DFT results

At the r2SCAN level, hafnium nitride (Fm3̄m) (under [111] uniaxial tensile stress) (remark: past the first instability in r2SCAN) shows a shortest Hf–N bond length at peak stress among bonds present in the unstrained crystal of 2.57 angstrom and a length of the longest original Hf–N bond at the stress maximum of 2.57 angstrom.

At the r2SCAN+rVV10 level, a free-standing (210) slab of antipolar orthorhombic (Pbca) ZrO₂ with 12 cation layers (pristine surface, indexed using lattice parameters 10.1, 5.3 and 5.1 Å) (remark: this method missed its lab check) shows a cation layer 1–2 spacing change vs. bulk (layer 1 at surface, avg. of both sides) of -17.5 %, a cation layer 2–3 spacing change vs. bulk (layer 1 at surface, avg. of both sides) of 8.2 %, a cation layer 3–4 spacing change vs. bulk (layer 1 at surface, avg. of both sides) of -4.6 %, a cation layer 4–5 spacing change vs. bulk (layer 1 at surface, avg. of both sides) of 1.6 %, a cation layer 5–6 spacing change vs. bulk (layer 1 at surface, avg. of both sides) of -1.0 % and a cation layer 6–7 spacing change vs. bulk (layer 1 at surface, avg. of both sides) of 0.6 %.

At the r2SCAN+rVV10 level, a 2-atom Nb cluster on bare wurtzite ZnO(10-10) (remark: this method missed its lab check; reactions weren't searched for, so a lower one may exist) shows a relative energy of the surface-bond-cleaving geometry versus the lowest-lying intact geometry of -3.03 eV.

At the rev-vdW-DF2 level, O diffusion along the coincidence interface of Mo(110) with two sheets of graphene (supercell with 16:22 surface unit cells, rotation angle 6.2°, in-plane strains in graphene of -0.1% and -2.6%) (remark: the same calculation in r2SCAN missed its lab check; an idealized interface) shows a sum of migration energy along [1̄11] and any defect formation energy of 1.72 eV and a sum of migration energy along [11̄2] and any defect formation energy of 1.72 eV.

According to r2SCAN, an unsupported 0.65-nm-thick nanosheet with (0001) faces, made of osmium (P6₃/mmc) (thickness: 3 atomic layers, adsorbate: O (ordered, top side only), coverage: 7.7 atoms/nm²) has a vertical distance of oxygen above the slab's uppermost atom of 1.21 angstrom and a d_min(O_ads–Os) of 2.03 angstrom.

According to r2SCAN, an O atom (bonded to 1 In, 1 Ga and 1 Zn; to 2 In, 1 Ga and 1 Zn without the defect; 2.38 Å from the defect) at an O vacancy holding one H (charge +1; as H on metal; the missing O was bonded to 2 In and 1 Zn; nearest metals In at 2.1 Å, Zn at 2.5 Å, Zn at 2.6 Å, In at 2.7 Å and Zn at 3.2 Å) in amorphous oxide with a metal composition of In:Ga:Zn = 2:1:2 (remark: not checked against measurements; a learned potential made the glass; without the cell's charged background, about 0.2 eV higher per unit of positive charge; with the core hole its sign may differ) has an O 1s BE shift (initial state only) vs. mean O BE of the defect-free film of -0.14 eV and a change in the atom's initial-state O 1s binding energy on introducing the defect of -0.19 eV.

According to HSE06, the complex formed by substitutional gallium on the silicon site and an oxygen interstitial in 4H-silicon carbide (4H polytype, charge 0, spin 1/2, on the quasi-cubic site of Si, about Cs symmetry, nucleus: O with 1 C at 1.35 Å, 1 Si at 1.65 Å and 1 Ga at 2.01 Å, part of the defect, 1.35 Å from the atom with the most spin) has a p contribution to the site's PAW-sphere spin magnetisation of 0.068 electrons.

According to ωB97M-V//ωB97X-D3(BJ), the gas-phase formation of Ga(CH₃CH₂O)(CH₃)₂ and CH₄ from Ga(CH₃)₃ and CH₃CH₂OH by protonolysis has a ΔHr(T = 298 K) of -89.1 kJ mol⁻¹, a ΔG of reaction at 100 °C and 1 bar of -80.6 kJ mol⁻¹, a ΔG of reaction at 200 °C and 1 bar of -78.0 kJ mol⁻¹, a ΔG of reaction at 300 °C and 1 bar of -75.2 kJ mol⁻¹ and a ΔG of reaction at 400 °C and 1 bar of -72.3 kJ mol⁻¹.

According to HSE06, interstitial H in non-crystalline In-Sn oxide of metal ratio In:Sn = 9:1 (remark: a learned potential made the glass; not checked against measurements; the RPA puts such levels lower in energy; some of its traps are shallow in r2SCAN, and may ionise in a larger cell) has an inter-sample standard deviation of the +1/-1 thermodynamic charge transition level, between the lowest-energy sites of each charge state of 0.06 eV.

At the r2SCAN level, an O atom (bonded to 3 In and 1 Zn; 3.46 Å from the defect) at interstitial H (charge -1; as H on metal; nearest metals Zn at 1.6 Å, In at 2.0 Å, In at 2.7 Å, Ga at 3.1 Å and In at 3.4 Å) in amorphous In-Ga-Zn oxide (In:Ga:Zn = 3:1:1) (remark: such values missed their lab check; a learned potential made the glass; usually not the lowest form at this charge; the sign means little, as η is near 1) shows a ¹⁷O C_Q of 2.27 MHz and an electric field gradient asymmetry parameter of 1.

At the r2SCAN with half a core hole level, an O atom (neighbours Ga at 1.91 Å (which has 4 O), In at 2.11 Å (5 O), In at 2.26 Å (6 O), In at 2.30 Å (6 O)) in amorphous oxide with a metal composition of In:Ga:Zn = 10:1:1 (quenched, defect-free, sample ID 6, 1 eV broadening applied, energy calibrant: measured ZnO peak) (remark: not checked against measurements; a learned potential made the glass) shows a peak absorption cross section at the oxygen K edge (1st peak out of 2) of 1.31 Mb and a maximum cross-section σ_max of O K-edge absorption peak 2 of 2 of 0.94 Mb.

According to DD-PBE0 on r2SCAN+rVV10 geometries, BaZrO₃ perovskite (2 Nb_Zr + 1 Ba vacancy per 8 f.u.) (lowest-energy configuration found, relaxed to zero stress, space group R3̄m) (remark: not checked against measurements) has a theoretical Eg of 4.47 eV.